Simulation summary

Task: estimate the HSEsol result for the monoclinic gadolinium niobate (110) surface (slab thickness = 14.4 Å).
Answer: maximum site-projected spin moment 6.941 μB

Q: What does vdW-DF2 give for the (100) surface of VCr7 (I4/mmm) (4.0 Å film)?
A: The density of states within about 0.2 eV of the Fermi energy is 1.367 states/eV per atom.

Q: What does r2SCAN give for the Ir4Ru (110) surface (I4/m, No. 87) (slab thickness = 8.5 Å)?
A: The density of states within about 0.2 eV of the Fermi energy is 1.173 states/eV per atom.

Task: estimate the rMS-RPBEl result for a neutral Ir vacancy defect in Pd3IrSc2Si4 (P-4m2, No. 115) (40-atom supercell, referenced to the pure elements) (remark: doubtful: it includes the strain energy of another functional's geometry).
Answer: formation energy 2.64 eV